We ran DFT (PBEsol) on marcasite ruthenium diphosphide (at a pressure of 8 GPa) and found that its longest distance from Ru to its first shell of neighbours is 2.342 Å and its change in volume is -3.553 %.
We ran PET-OMAD-S (machine-learned potential) on PtAu intermetallic (P-6m2, No. 187) ((0001) biaxial strain, ε∥ = +2.25%, ε⊥ = 0) and found that its lowest optical phonon at the zone centre (negative if imaginary) is 21.54 cm⁻¹.
When Hf2TiGeO8 (P2, No. 3) (+1.5% strain applied along the [001] axis) is calculated with DFT (PBEsol), the volume is 12.5 Å³ per atom.
When MgSnO2 (magnesium tin oxide) (Imma, No. 74) (Imm2 site ordering) is calculated with SevenNet-l3i5 (machine-learned potential), the energy relative to the Imma order is 0.000 meV/atom.
We ran PET-OMat-S (machine-learned potential) on a free-standing 2D crystal of MgC12 (magnesium carbide) (at the lattice parameters of CdC12) and found that its lowest optical phonon at the zone centre (negative if imaginary) is 41.55 cm⁻¹.
We ran DFT (PBE) on ZrSiC2 (R3m, No. 160) (+4.5% equibiaxial strain in (0001)) and found that its energy relative to the unstrained cell is 46.17 meV/atom and its mean in-plane stress, positive in tension is 11.32 GPa.
When SnSiWO6 (R3, No. 146) (+1% strain applied along the [0001] axis) is calculated with PET-OMat-S (machine-learned potential), the volume is 13.5 Å³ per atom.
We ran PET-OMAD-S (machine-learned potential) on GaAl6BN8 (P-42m, No. 111) and found that its elastic constant C44 is 170.9 GPa, its Poisson's ratio (Hill average) is 0.252, its Vickers hardness (empirical estimate) is 18.69 GPa, its longitudinal speed of sound in a polycrystal is 10.05 km/s, its transverse speed of sound in a polycrystal is 5.784 km/s and its elastic Debye temperature is 889.3 K.
When TiBiMn2O6 (titanium bismuth manganese oxide) (R3, No. 146) is calculated with r2SCAN meta-GGA, the net moment is 0.10 μB per atom.
When VSnTe4 (vanadium tin telluride) (P2/m, No. 10) is calculated with PBE+D3(BJ), the energy of formation is -0.19 eV per atom.
When Cd2HgS3 (cadmium mercury sulfide) (P3m1, No. 156) (-1% equibiaxial strain in (0001)) is calculated with DFT (PBE), the volume is 26.1 Å³ per atom.
We ran CHGNet 0.3.0 (machine-learned potential) on θ-tantalum(III) nitride and found that its shear modulus (Hill average) is 78.47 GPa, its Young's modulus (Hill average) is 217.7 GPa, its elastic constant C11 is 372.9 GPa, its elastic constant C12 is 243.5 GPa, its elastic constant C13 is 290.9 GPa and its elastic constant C33 is 641.1 GPa. Experiment gives TaN (hcp) a Young's modulus of 575.6 GPa.
When LaSnAlTiO6 (F-43m, No. 216) (-2.4% strain applied along the [001] axis) is calculated with DFT (PBEsol), the volume is 11.2 Å³ per atom.
When Ti4Co7Ge6 (titanium cobalt germanide) (Im-3m, No. 229) (+1% strain applied along the [111] axis) is calculated with PET-MAD-S 1.6 (machine-learned potential), the energy relative to the unstrained cell is 1.086 meV/atom and the uniaxial stress, positive in tension is 2.669 GPa.
We ran SevenNet-l3i5 (machine-learned potential) on low clinoenstatite magnesium metasilicate (-1.6% equibiaxial strain in (010)) and found that its energy relative to the unstrained cell is 3.860 meV/atom and its mean in-plane stress, positive in tension is -3.647 GPa.
We ran DFT-LDA on In2Fe2CSe (P4mm, No. 99) (+0.8% equibiaxial strain in (001)) and found that its density of states within about 0.2 eV of the Fermi level is 0.534 states/eV per atom.